Computed values

crystal & case & functional & Hirshfeld charge q(Br) per atom [e] & Hirshfeld charge q(B) per atom [e] & spin population (Hirshfeld) of each bromine atom & spin population (Hirshfeld) of each boron atom \\
\hline
gaseous B2Br4⁻ & doublet, anion of: diboron tetrabromide & ωB97X-D3(BJ) & -0.19 & -0.12 & 0.07 & 0.35 \\